Ru (plane: (0 0 1), along: 1 0 0) was studied in DFT (r2SCAN), where its ideal shear strength equals 19.6 GPa and its shear strain at the peak stress equals 15 %.